* tetragonal (P42/nmc) HfO2 with Sr on 3.12% of the cation sites and compensating vacancies on 1.56% of the O sites, clamped to the polar phase's (111) plane at +1% biaxial strain, in its own lowest orientation, one quasi-random Hf31SrO63 cell: r2SCAN+rVV10 (remark: the tetragonal cell is distorted, and is tetragonal only on average) Born effective charge Z* of Sr (average) 2.61 e, Born effective charge Z* of Hf (average) 5.18 e, Born effective charge Z* of O (average) -2.59 e
* tetragonal P42/nmc ZrO$_{2}$ with Sr substituting 6.25% of the cation sites and charge-compensating vacancies on 3.12% of the O sites, zero external stress, random alloy modelled by one Zr$_{30}$Sr$_{2}$O$_{62}$ SQS: r2SCAN+rVV10 Born effective charge Z* of Sr (average) 2.56 e, Born effective charge Z* of Zr (average) 5.40 e, Born effective charge Z* of O (average) -2.69 e
* tetragonal (P42/nmc) ZrO2 with Sr on 3.12% of the cation sites and compensating vacancies on 1.56% of the O sites, clamped to the polar phase's (001) plane at -1% biaxial strain, in its own lowest orientation, one quasi-random Zr31SrO63 cell: r2SCAN+rVV10 Born effective charge Z* of Sr (average) 2.64 e, Born effective charge Z* of Zr (average) 5.42 e, Born effective charge Z* of O (average) -2.71 e
* FE-phase ZrO$_{2}$ (Pca21) with [Sr] = 6.25% of cation sites, compensating [V_O] = 3.12% of O sites and the dopants filling consecutive cation c-planes one by one, σ = 0, Zr$_{30}$Sr$_{2}$O$_{62}$ supercell: r2SCAN+rVV10 Born effective charge Z* of Sr (average) 2.61 e, Born effective charge Z* of Zr (average) 5.34 e, Born effective charge Z* of O (average) -2.67 e
* polar orthorhombic (Pca21) HfO2 with Sr on 6.25% of the cation sites and compensating vacancies on 3.12% of the O sites, stress-free, one quasi-random Hf30Sr2O62 cell: r2SCAN+rVV10 Born effective charge Z* of Sr (average) 2.65 e, Born effective charge Z* of Hf (average) 5.14 e, Born effective charge Z* of O (average) -2.57 e
* monoclinic (P21/c) Hf0.5Zr0.5O2 with Sr on 3.12% of the cation sites and compensating vacancies on 1.56% of the O sites, clamped to the polar phase's (001) plane at +2% biaxial strain, in its own lowest orientation, one quasi-random Zr16Hf15SrO63 cell: r2SCAN+rVV10 Born effective charge Z* of Sr (average) 2.67 e, Born effective charge Z* of Hf (average) 5.16 e, Born effective charge Z* of Zr (average) 5.23 e, Born effective charge Z* of O (average) -2.60 e
* tetragonal (P42/nmc) HfO2 with Sr on 3.12% of the cation sites and compensating vacancies on 1.56% of the O sites, stress-free, one quasi-random Hf31SrO63 cell: r2SCAN+rVV10 (remark: the tetragonal cell is distorted, and is tetragonal only on average; the atoms moved further after the cell was relaxed, which leaves some stress) Born effective charge Z* of Sr (average) 2.60 e, Born effective charge Z* of Hf (average) 5.20 e, Born effective charge Z* of O (average) -2.60 e
* polar orthorhombic (Pca21) HfO2 with Sr on 6.25% of the cation sites and compensating vacancies on 3.12% of the O sites, with the dopants filling adjacent cation planes in turn, normal to the polar phase's c axis, stress-free, Hf30Sr2O62 cell: r2SCAN+rVV10 Born effective charge Z* of Sr (average) 2.62 e, Born effective charge Z* of Hf (average) 5.16 e, Born effective charge Z* of O (average) -2.58 e